skutterudite Sn3Ir2Te3 (space group R-3); r²SCAN; bulk elastic modulus: 93 GPa
Mg<sub>2</sub>BeTa<sub>6</sub>O<sub>11</sub> (space group P3m1); r²SCAN; bulk elastic modulus: 210 GPa
Pb<sub>4</sub>MgS<sub>5</sub> (space group R-3m); r2SCAN+rVV10; bulk elastic modulus: 64 GPa
MgNi<sub>6</sub>As<sub>4</sub> (space group P-6m2); r²SCAN; bulk elastic modulus: 152 GPa
V<sub>2</sub>WO<sub>6</sub> (space group P321); r2SCAN+U; bulk elastic modulus: 197 GPa
BaInNb<sub>2</sub>O<sub>6</sub> (space group Fm-3m); r²SCAN; bulk elastic modulus: 191 GPa
ordered Ge<sub>0.8</sub>Si<sub>0.2</sub>Te (space group R3m); r2SCAN+rVV10; bulk elastic modulus: 39 GPa
MgThV<sub>2</sub>O<sub>8</sub> (space group P2<sub>1</sub>); r2SCAN+U; bulk elastic modulus: 84 GPa
W<sub>2</sub>RhPt<sub>3</sub> (space group Cm); r²SCAN; bulk elastic modulus: 314 GPa
Ti<sub>2</sub>NbHgB<sub>4</sub> (space group P-6m2); GGA-PBEsol; bulk elastic modulus: 197 GPa
LaAg8Ga4 (space group I4/mcm); GGA-PBEsol; bulk elastic modulus: 91 GPa
LiInTe<sub>2</sub> (space group P-4m2); r2SCAN+rVV10; bulk elastic modulus: 30 GPa
Ir2Pt6BeSi3 (space group F-43m); r²SCAN; bulk elastic modulus: 240 GPa
La6Mg2P3S4 (space group R-3m); r2SCAN+rVV10; bulk elastic modulus: 82 GPa
TiO(SeO<sub>3</sub>) (space group P2<sub>1</sub>2<sub>1</sub>2<sub>1</sub>); r2SCAN+rVV10; bulk elastic modulus: 47 GPa
CuAlAs<sub>4</sub> (space group P4<sub>1</sub>); r²SCAN; bulk elastic modulus: 70 GPa
ordered Ba<sub>0.5</sub>Ca<sub>0.5</sub>O<sub>2</sub> (space group P-1); r²SCAN; bulk elastic modulus: 82 GPa
In3SbTe3 (space group Cm); r2SCAN+rVV10; bulk elastic modulus: 27 GPa
ZnGa<sub>4</sub>Se<sub>5</sub> (space group P-3m1); r²SCAN; bulk elastic modulus: 23 GPa
Mn<sub>4</sub>Fe<sub>3</sub>Co<sub>8</sub>Ge (space group Pm-3m); r²SCAN; bulk elastic modulus: 204 GPa
SmBiAl<sub>2</sub>Mo<sub>2</sub>O<sub>12</sub> (space group P2<sub>1</sub>); r²SCAN; bulk elastic modulus: 162 GPa
Li2SiN4S (space group I-4); r²SCAN; bulk elastic modulus: 137 GPa
MgCd2ZnSb4 (space group Pc); r²SCAN; bulk elastic modulus: 47 GPa
Sr<sub>4</sub>GeSiB<sub>4</sub>O<sub>14</sub> (space group P1); r²SCAN; bulk elastic modulus: 95 GPa